* non-crystalline SiO$_2$ carrying 4.1 OH per nm² of surface, surface O atom (bonded to Si, and to Hf of the adsorbate; 0.7 Å below the adsorbate-free surface's top heavy atom) beside reacted Hf(OEt)4 (split into C6H15HfO3 (on O) and C2H5O (on Si)), coverage = 0.34/nm2: PBEsol ΔSCF on r2SCAN+rVV10 geometries (remark: its lab check passed, but had no case like this; one small patch, and a learned potential made the glass; the surface is metastable, as it has a lower form; other products may be lower) O 1s core-electron binding energy (CEBE) from the adsorbate-free substrate's vacuum level on a scale anchored to one measured line 536.19 eV, ΔBE(O 1s) vs. the substrate peak -1.98 eV